Calculated properties

formula; space group; functional; remark; result
Mg2NiPd; Fm-3m; HSE06; doubtful: a missing or small moment may come from starting with too little spin, or none; "single-crystal elastic constant C11 80.72 GPa; single-crystal elastic constant C12 101.3 GPa; single-crystal elastic constant C44 61.90 GPa"
CdHg3Te3Se; Cm; LDA; -; V/N 32.3 Å³/atom
Al₅InAs₃Sb₃; P3m1; r2SCAN; without LO-TO splitting; highest-frequency Γ mode without LO–TO splitting 372 cm⁻¹
Ga₂Zn₂YSr; P3̄m1; PET-OMat-S (machine-learned potential); -; "single-crystal elastic constant C44 23.30 GPa; Voigt-Reuss-Hill Poisson ratio ν_VRH 0.206; aggregate compressional wave velocity VP 4.048 km/s; polycrystalline transverse sound velocity 2.462 km/s; Debye characteristic temperature from elastic data 285.4 K"
YGaAs2; P-4m2; r2SCAN; -; harmonic mean of the directional hole effective masses 0.645 m_e
ZnLi₂GeTe₄; I4̄; r2SCAN; -; "theoretical density 4.585 g/cm3; avg. NN distance rNN 2.650 Å; unit cell dimension a 6.389 Å; unit-cell parameter c 11.75 Å; mean distance d_avg of the 4 nearest atoms from the Li site 2.771 Å"
Cr₄MnCaSe₈; F4̄3m; MACE-MPA-0 (machine-learned potential); -; bulk modulus B 63 GPa
Hf₂In₂O₇; C2/m; HSE06; -; calculated bandgap energy 4.33 eV